First-principles data

compound & symmetry & method & ⟨ε$_{static}$⟩ & mean polar phonon frequency [meV] & mean energy of the phonon modes ⟨E$_{ph}$⟩ [meV] & observed \\
\hline
CuAlTe$_2$ & I$\bar{4}$2d, #122 & r2SCAN & 10.1 & 36 & 20 & - \\
wurtzite ZnTe & P63mc & r2SCAN & 9.9 & 26 & 16 & ZnTe (zincblende, F-43m): static permittivity 10.4 \\
rhombohedral Al4C3 & R-3m & r2SCAN & 15.8 & 87 & 59 & - \\
ZnAl$_2$GeN$_4$ & I$\bar{4}$2m, #121 & r2SCAN & 8.8 & 99 & 59 & - \\
Cd3ZnTe4 & P-43m & r2SCAN & 10.5 & 21 & 13 & - \\
MgCdSe2 & P-4m2 & r2SCAN & 8.0 & 30 & 20 & - \\
BaSi$_4$O$_9$ & P$\bar{6}$c2, #188 & r2SCAN & 7.8 & 62 & 65 & - \\
CdZn$_7$Se$_8$ & F$\bar{4}$3m, #216 & r2SCAN & 9.7 & 30 & 18 & - \\
shandite Co$_3$InSnS$_2$ & - & r2SCAN & 51.2 & 21 & 27 & - \\
PtS & P4$_2$/m, #84 & r2SCAN & 16.7 & 20 & 30 & - \\
In$_4$AsP$_3$ & P$\bar{4}$3m, #215 & r2SCAN & 13.2 & 39 & 24 & - \\
CdZnTe2 & P-4m2 & r2SCAN & 10.5 & 23 & 14 & - \\
delafossite CuGaO$_2$ & - & r2SCAN & 9.5 & 72 & 44 & - \\
GaAlSb$_2$ & P$\bar{4}$m2, #115 & r2SCAN & 13.6 & 33 & 22 & - \\
CuAl$_5$Se$_8$ & C2, #5 & r2SCAN & 8.4 & 40 & 25 & - \\
Al7BN8 & Cm & r2SCAN & 9.2 & 109 & 68 & - \\